2nd TS of Sc-O scission in Sc$_{2}$O$_{3}$ wet etching (etchant H$_{3}$PO$_{4}$, water solvent, cluster model Sc(OH)$_{2}$(H$_{2}$O)-OSc(OH)$_{2}$(H$_{2}$O)), 3 further explicit waters, etchant at 1 mol/L, a path on which the metal first binds the new group; at this point: Sc-O breaks
functional: ωB97M-V/SMD//B3LYP-D4
WBI(Sc–O_leaving): 0.07
q$_{IAO}$(central Sc): 1.39 e
IAO charge on the leaving O: -0.86 e